[DFT (r2SCAN)] Al2Pt9Mo (space group P4/mmm, no. 123): cell volume per atom = 15 Å³ per atom
[DFT (r2SCAN)] SnAu4Ag (space group C2/m, no. 12): cell volume per atom = 18 Å³ per atom
[r2SCAN+U] Mn2CaSbO4 (space group C2/c, no. 15): cell volume per atom = 13 Å³ per atom
[DFT (r2SCAN)] In2Pd7Sr3 (space group R-3m, no. 166): cell volume per atom = 21 Å³ per atom